Calculated properties

At the GGA-PBEsol level, MgCo2Pb (P4/mmm, no. 123) shows a DOS within ~0.2 eV of E_F of 0.623 states/eV per atom, a ⟨v_F⟩ of 2.273 10⁵ m/s, a polycrystalline shear modulus in the Voigt-Reuss-Hill approximation of 63.21 GPa, a VRH Young's modulus of 162.9 GPa, a single-crystal elastic constant C11 of 209.7 GPa and a single-crystal elastic constant C12 of 64.97 GPa. At the MACE-MPA-0 (machine-learned potential) level, CuIn2AsSe2 (I-4m2) shows a polycrystalline shear modulus in the Voigt-Reuss-Hill approximation of 19.55 GPa, a VRH Young's modulus of 51.99 GPa, a single-crystal elastic constant C11 of 81.24 GPa, a single-crystal elastic constant C12 of 27.18 GPa, a single-crystal elastic constant C13 of 43.12 GPa and a single-crystal elastic constant C33 of 67.84 GPa. At the MACE-MPA-0 (machine-learned potential) level, Y8GaSb3Te4 (R-3m) shows a single-crystal elastic constant C44 of 45.75 GPa, a VRH Poisson's ratio of 0.253, a longitudinal wave velocity of the polycrystalline aggregate of 4.111 km/s, a transverse sound velocity v_t of the polycrystalline aggregate of 2.365 km/s and a Debye temperature from elastic constants of 253.0 K. At the GGA-PBEsol level, B3P2As (Pmm2) (at 8 GPa) shows a unit cell dimension a of 3.207 angstrom, a lattice parameter b of 9.622 angstrom, a unit cell dimension c of 4.536 angstrom, a theoretical density of 4.017 g cm⁻³, a mean nearest-neighbour (NN) spacing of 1.944 angstrom and a shortest bond length from B to its first coordination sphere of 1.920 angstrom. According to GGA-PBEsol, Sr5N2Se2 (C2/m, no. 12) ((001) in-plane biaxial strain of +3%) has a direction-averaged hole mass m_h (harmonic mean) of 1.443 m_e, a strain-induced change in total energy of 13.80 meV atom⁻¹ and a mean in-plane normal stress in the tension-positive convention of 2.826 GPa. At the PET-OMat-S (machine-learned potential) level, Pb4CdS2Se3 (R-3m) shows a single-crystal elastic constant C44 of 24.44 GPa, a VRH Poisson's ratio of 0.332, a longitudinal wave velocity of the polycrystalline aggregate of 3.141 km/s, a transverse sound velocity v_t of the polycrystalline aggregate of 1.575 km/s and a Debye temperature from elastic constants of 174.3 K. At the r2SCAN meta-GGA level, Cs2InBiBr6 (Fm-3m, no. 225) ((001) in-plane biaxial strain of -1%) shows an electron effective mass of 0.14 m_e. At the r2SCAN+rVV10 level, CdGeCl4 (C2/m, no. 12) shows a theoretical min. direct gap of 3.507 eV.